DFT results

PBEsol run on PuLa2B6C3 in R-3m (remark: not the ground state) finished: density of states within about 0.4 eV of the Fermi level = 0.644 states/eV per atom, spin polarisation near the Fermi level = 58.00 %, highest zone-centre vibration of the computed cell = 1387 cm⁻¹, largest spin moment on one atom = 4.528 μB
PBEsol run on NbW6Mo in P4/mmm finished: density of states within about 0.4 eV of the Fermi level = 0.436 states/eV per atom
r2SCAN run on WV3 in Fm-3m, (110) slab, thickness t = 8.5 Å finished: work function = 4.83 eV
PET-OMat-S (machine-learned potential) run on Co2ZnAl3 in P4/mmm, (101) surface, 5.5 Å film finished: surface energy = 1.76 J/m2
HSE06 run on Ga5FeRu4 in P4/mmm, (110) slab, thickness t = 8.4 Å (remark: doubtful) finished: work function = 4.74 eV
PET-OMat-S (machine-learned potential) run on RhLaP in P6_3/mmc (remark: without LO-TO splitting) finished: highest zone-center phonon = 311 cm-1
rVV10 run on AgCrP2S6 (silver chromium thiophosphate) in P2/c, two-dimensional structure, 2L (remark: not the ground state) finished: electron affinity = 5.22 eV
EV93 run on Rh5Mo3 in Amm2 finished: density of states within about 0.4 eV of the Fermi level = 0.809 states/eV per atom